First-principles data

Formula	Space group	Case	Theory	Remark	Result
cubic perovskite SrSiO3	-	Cr_Si, on 1 of 8 sublattice sites	HSE06	-	calculated widest band gap in the vicinity of the Fermi level 1.544 eV; calculated E_LUMO − E_HOMO 1.291 eV; total spin moment m_s of the cell 2 μB; largest single-site spin moment (m_max) 1.970 μB
Bi5SbSe2Te7	No. 8	freestanding sheet, N = 2 layers	rVV10	doubtful	E_vac − E_VBM 5.26 eV
ZrS3	No. 11	La_Zr, on 1 of 8 sublattice sites	r2SCAN+rVV10	-	total spin moment m_s of the cell 1 μB; largest single-site spin moment (m_max) 0.070 μB
BiCuCa	No. 157	Bi_Ca^0, pure-element reservoirs, 27-atom supercell	GGA-PBEsol	-	E_f 2.82 eV
Al2Au2U	No. 67	-	rVV10	not the ground state	DOS near E_F (about ±0.2 eV) 1.320 states/eV per atom; spin polarisation near the Fermi level 54.24 %; largest single-site spin moment (m_max) 2.297 μB
ordered Mg0.5Zn0.5O(100) surface	No. 129	7.5 Å thick film	HISS	-	CBM depth below vacuum 2.91 eV
SnZnPSb	No. 9	-	GGA-PBEsol	-	wavenumber of the lowest-lying optical phonon at the Brillouin zone centre (negative if imaginary) 54.78 cm⁻¹
A15 W	-	Li_W (12-fold site), on 1 of 32 sublattice sites	HSE06	doubtful	substitution energy 2.34 eV